DFT results

r2SCAN, averaged at 300 K run on Sr3(AsO4)2 in R-3m, No. 166 finished: average hole effective mass = 3.48 m_0
a calculation of effective masses (r2SCAN on HSE06's structure, without spin-orbit coupling) run on NaBeP in P4/nmm, No. 129 finished: average hole effective mass = 0.42 m_0, DOS effective mass of electrons m_de = 1.03 m_0, lightest principal electron mass = 0.33 m_0, electron effective mass in the heaviest direction = 2.66 m_0, energy separation to the next conduction band at the CBM = 0.57 eV, hole density-of-states effective mass = 2.25 m_0
r2SCAN+rVV10, averaged at 300 K run on Ag2WS4 in I-42m, No. 121 finished: average hole effective mass = 1.16 m_0
r2SCAN, averaged at 300 K run on Sr5Mg6Hg4P10 in C2/m, No. 12 finished: average hole effective mass = 0.50 m_0
r2SCAN, averaged at 300 K run on Aurivillius-phase BaBi2Nb2O9 finished: average hole effective mass = 2.73 m_0
r2SCAN, averaged at 300 K run on La2ZnO4 in I4/mmm, No. 139 finished: average hole effective mass = 0.74 m_0
r2SCAN, averaged at 300 K run on TlOCl in Pmmn, No. 59 finished: average hole effective mass = 2.08 m_0
r2SCAN+rVV10, without spin-orbit coupling, averaged at 300 K run on MgAl3Te4I in P3m1, No. 156 finished: average hole effective mass = 1.72 m_0